DFT results

TaNbMo4P6 [Cm] was studied in r2SCAN, where its density of states within about 0.4 eV of the Fermi level equals 0.426 states/eV per atom.

Within vdW-DF-cx, La2Pd2ZnSn [Pc] is found to have a density of states within about 0.4 eV of the Fermi level of 0.695 states/eV per atom.